First-principles data

- rhombohedral Li₃YS₃ (#148): r²SCAN formation enthalpy -1.84 eV atom⁻¹
- Ca2Cr2O5 (Ima2): Boltzmann equation in r²SCAN+U (remark: without scattering by spins) ratio of maximum to minimum directional lattice thermal conductivity at room temperature from the Boltzmann transport equation with r2SCAN+U 1.11, lattice thermal conductivity along the least conductive direction at room temperature (BTE, r2SCAN+U) 3.55 W/m·K, r2SCAN+U BTE lattice thermal conductivity κ_lat at room temperature, averaged over x, y and z 3.69 W/m·K, r2SCAN+U direction-averaged lattice thermal conductivity κL for 50 nm grains at room temperature 2.7 W/m·K
- tetragonal BaAg₂Sn₂ (102) (#139): r²SCAN+rVV10 γ_surf 0.84 J/m^2
- cubic ordered ZnSe₀.₇₅S₀.₂₅ (#215), temperature: 300, grain: 20: r²SCAN+rVV10 r2SCAN-BTE phonon thermal conductivity at room temperature, maximised over all directions 17.98 W/m·K, mean κ_lat at room temperature with no phonon–isotope scattering (r2SCAN phonon BTE) 18.69 W/m·K, four-phonon scattering fraction for heat-carrying modes at room temperature from the Boltzmann transport equation with r2SCAN 15.0 %, phonon MFP at 50% of cumulative κL at room temperature from the Boltzmann transport equation with r2SCAN 278.2 nm, lattice thermal conductivity κa at room temperature from r2SCAN BTE calculations 17.98 W/m·K, κL along b at room temperature (r2SCAN, phonon BTE) 17.98 W/m·K
- orthorhombic SrFe₂OS₂ (#59), temperature: 300: HSE (remark: without scattering by spins) lattice thermal conductivity (LTC) along the highest-LTC direction, HSE06-BTE, 300 K 3.46 W/m·K, isotopically pure mean κL at room temperature (HSE06, BTE) 2.92 W/m·K, a-axis lattice thermal conductivity at room temperature (BTE, HSE06) 3.46 W/m·K, lattice contribution to the thermal conductivity along b at room temperature (Boltzmann transport, HSE06 hybrid functional) 3.00 W/m·K, κL,c (300 K, BTE, HSE06) 2.28 W/m·K
- monoclinic Ta₂Ni₉Cu (13-2) (#12), no spin: r²SCAN γ_surf 2.28 J/m^2
- tetragonal AgInTe₂ (#122): Boltzmann equation in r²SCAN+rVV10 lattice thermal conductivity anisotropy ratio κ_max/κ_min at room temperature (BTE, r2SCAN) 1.09, minimum over directions of the lattice thermal conductivity κl at room temperature from r2SCAN Boltzmann transport 1.54 W/m·K, average frequency-normalised phonon broadening at room temperature from r2SCAN including dispersion interactions 5.0 %, r2SCAN BTE lattice thermal conductivity at room temperature, averaged over x, y and z 1.58 W/m·K; vs expt.: thermal conductivity = 0.015 W/(cm K) (chalcopyrite)
- monoclinic K₂Sn₂S₅ (#15): r²SCAN+rVV10 magnetic moment 0.00 μ_B/atom
- β′-LiNiPO₄: r²SCAN+U mass density 3.99 g/cc, ΔE vs. competing phases -13 meV atom⁻¹
- trigonal Mg₂ZnAs₂ (#156): HSE calculated band-gap energy 1.08 eV
- cubic TiV₂O₄ (#227): r²SCAN+rVV10 modulus of rigidity 62 GPa, Young's modulus (Y) 168 GPa
- SnTa2O6 (C2/c): r²SCAN r2SCAN-BTE phonon thermal conductivity at room temperature, maximised over all directions 4.51 W/m·K
- trigonal Sc₆O (0001) (#162): r²SCAN electron work function 3.79 eV
- orthorhombic ordered Ga₀.₈Al₀.₂Sb (#44): HSE calculated band-gap energy 1.11 eV; vs expt.: Ga0.8Al0.2Sb (alloy, F-43m): band gap = 0.94 eV (300 K, cast ingot, p-type 8.6e17 to 2.8e18 cm-3, optical)
- rhombohedral InSb₂Te₄ (#166): Meep, on r²SCAN+rVV10 WGP ER (λ = 248 nm) 12.4 dB, TM transmittance of the wire-grid polarizer at 248 nm 39 %
- NaCl-type HoS: isotropic Eliashberg theory in r²SCAN isotropic Eliashberg Tc (r2SCAN) 3.5 K